First-principles data

Formula  Case  Functional  Remark  Result
hydroxylated α-cristobalite SiO2(101) (single silanols, 4.9 OH/nm²)  band of the O-H stretch of weakly hydrogen-bonded OH bonded to Si (the lower in wavenumber of 2 such; one mode per cell) at the reacting site before the step O-HfCl3* + N2H4 → O-HfCl2(NHNH2)* + HCl (earlier: HfCl4 binds at O-H and loses Cl as HCl), supercell cross-section 1.6 nm²  r2SCAN+rVV10  -  average length of the stretching bonds 0.969 angstrom; Cartesian force constant of the bonded pair projected onto the bond axis 45.3 eV/Å²; H···Cl hydrogen bond distance 2.26 angstrom
Si (001) (2×1 phase, H-capped elsewhere)  band of the Si-H stretch of SiH bonded to Ge and two Si (one mode per cell) at the reacting site after the step Si2H6(g) → Si2H5* + H* (at the two atoms of one dimer (bare Si and bare Ge)), supercell cross-section 2.4 nm²  rev-vdW-DF2  the product may have lower forms  average length of the stretching bonds 1.506 angstrom